{"formula": "a Si dangling bond (backed by three Si) with P in place of the Si near the interface of Al2O3 on Si(001)", "case": "0.6 Å into the Si from interface 2, the lower (001) face of Si against Al2O3", "xc": "r2SCAN", "remark": "one site in one model; not checked against measurements", "passivation reaction energy (negative if exothermic) exchanging atoms with black P and Si (Fermi level at mid-gap of Si) [eV]": -1.44}